DFT results

| Formula | Space group | Case | Method | Remark | Result |
|---|---|---|---|---|---|
| double perovskite OsYBa2O6 | - | (110) facet, 5.9 Å thick layer | r2SCAN meta-GGA | not the ground state | nearest-neighbor distance averaged over all atoms 2.101 Å; slab thickness d between the centres of the outermost atoms 5.107 Å; shortest interatomic distance 1.850 Å |
| rhombohedral Nb2CSe2 | R-3m, No. 166 | nanosheet, 2 layers thick | r²SCAN+D3(BJ) | - | nearest-neighbor distance averaged over all atoms 2.392 Å; vertical height h between the lowest and highest atoms 14.93 Å; average interlayer spacing 9.044 Å |
| monoclinic InPt2SrSb | P21/m, No. 11 | (100) facet, 9.4 Å thick layer | r2SCAN meta-GGA | - | nearest-neighbor distance averaged over all atoms 2.743 Å; slab thickness d between the centres of the outermost atoms 8.085 Å; shortest interatomic distance 2.638 Å |
| orthorhombic LiO3 | Imm2, No. 44 | (010) facet, 9.9 Å thick layer | r2SCAN meta-GGA | - | nearest-neighbor distance averaged over all atoms 1.498 Å; slab thickness d between the centres of the outermost atoms 9.487 Å; shortest interatomic distance 1.304 Å |